Simulation summary

Formula & Space group & Theory & Result \\
\hline
cesium thallium beryllium bromide (CsTlBeBr4) & P21/m & r2SCAN+rVV10 & electron effective mass along a direction 3° from [100] 0.44 m_e; m_e*[010] 0.46 m_e; effective electron mass at 3° to the ab-plane normal 2.1 m_e \\
C10H11ClO4S & P21 & r2SCAN+rVV10 & electron effective mass along [100] 2.1 m_e; m_e*[010] 3.5 m_e \\
Zr2At3Cl3 & Amm2 & r2SCAN+rVV10 & m_e*[010] 1.4 m_e; c-axis electron effective mass 1.6 m_e; electron effective mass along [100] 4.2 m_e \\
yttrium bromide (YBr4) & C2/m & r2SCAN+rVV10 & electron effective mass m_e* at 10° to [10−1] 0.73 m_e; electron effective mass m_e* at 4° to [101] 3.9 m_e \\
strontium lanthanum vanadium oxide (Sr2LaV3O9) & C2/m & r2SCAN+U & electron effective mass m_e* at 14° to [101] 0.86 m_e; effective electron mass at 20° to the c direction 2.3 m_e; m_e*[010] 2.4 m_e \\
strontium lead chloride (SrPbCl4) & I41/amd & r2SCAN+rVV10 & m_e* in the ab plane 0.63 m_e \\
mercury chromium chloride (HgCrCl2) & C2/m & r2SCAN+U+rVV10 & effective electron mass at 8° to the c direction 6.8 m_e; m_e* at 8° from the (100) plane normal 9.9 m_e \\
Cs2RuI2F4 & C2/m & r2SCAN+rVV10 & effective electron mass at 19° to the ab-plane normal 4.8 m_e; m_e*[010] 12 m_e; electron effective mass along a direction 19° from [100] 25 m_e \\
CdICl2 & P-1 & r2SCAN+rVV10 & electron effective mass at 3° from the b axis 0.23 m_e; electron effective mass along a direction 3° from [100] 5.0 m_e; m_e* (⊥ ab) 19 m_e \\
C8H8Ag2N4O5S & P-1 & r2SCAN+rVV10 & electron effective mass m_e* at 3° to [1−11] 3.0 m_e; electron effective mass along a direction 20° from [100] 22 m_e \\
gallium aluminum sulfide (GaAlS3) & P21/m & r2SCAN+rVV10 & m_e* at 17° from the (100) plane normal 0.39 m_e; m_e*[010] 0.51 m_e; effective electron mass at 17° to the c direction 0.78 m_e \\
BaH(OH) & P4/nmm & DFT (r2SCAN) & m_e* in the ab plane 0.49 m_e; c-axis electron effective mass 0.63 m_e \\
C14H13BrO3 & P-1 & r2SCAN+rVV10 & electron effective mass along [100] 3.7 m_e; electron effective mass m_e* at 7° to [01−1] 25 m_e \\
barium holmium oxide (Ba3Ho4O9) & R32 & DFT (r2SCAN) & m_e* in the ab plane 1.1 m_e; c-axis electron effective mass 0.59 m_e \\
calcium bismuth selenide (Ca2Bi2Se5) & P-3m1 & r2SCAN+rVV10 & m_e* in the ab plane 0.21 m_e; c-axis electron effective mass 1.1 m_e \\
Cs2TlYBr6 & P21/c & r2SCAN+rVV10 & m_e*[010] 0.57 m_e; electron effective mass along a direction 10° from [100] 1.0 m_e; effective electron mass at 10° to the ab-plane normal 2.1 m_e \\
C7H8S & P21/c & r2SCAN+rVV10 & electron effective mass along a direction 3° from [100] 1.6 m_e; m_e*[010] 4.6 m_e; effective electron mass at 3° to the ab-plane normal 7.9 m_e \\
Na2HF & R-3m & DFT (r2SCAN) & m_e* in the ab plane 0.68 m_e; c-axis electron effective mass 0.40 m_e \\
calcium neptunium chloride (CaNpCl6) & C2/m & r2SCAN+rVV10 & electron effective mass along [101] 4.0 m_e; electron effective mass along [10−1] 39 m_e \\
mercury nickel iodide (HgNi2I6) & P-31m & r2SCAN+U+rVV10 & m_e* in the ab plane 11 m_e; c-axis electron effective mass 13 m_e \\
KTaSiS5 & P-1 & DFT (r2SCAN) & electron effective mass along a direction 3° from [100] 0.17 m_e; electron effective mass at 18° from the b axis 0.98 m_e \\
GdTmH2Cl4 & P-6m2 & r2SCAN+rVV10 & m_e* in the ab plane 38 m_e \\
CsICl2 & R-3m & r2SCAN+rVV10 & m_e* in the ab plane 2.8 m_e; c-axis electron effective mass 1.1 m_e \\
K2SO3 & P-3m1 & DFT (r2SCAN) & m_e* in the ab plane 2.4 m_e; c-axis electron effective mass 2.2 m_e \\